Simulation summary

Formula, Space group, Method, Remark, Energy relative to the Pmma phase [meV atom⁻¹]
cubic MoAg, Pm-3m, RPA@r2SCAN, -, 437.0
cubic MoPd, Pm-3m, MS2, doubtful: it includes the strain energy of another functional's geometry, 514.3
GeSe, F-43m, RPA@r2SCAN, -, 439.3
tetragonal NiIn5, P4/mmm, DFT-LDA, doubtful: it includes the strain energy of another functional's geometry, 61.99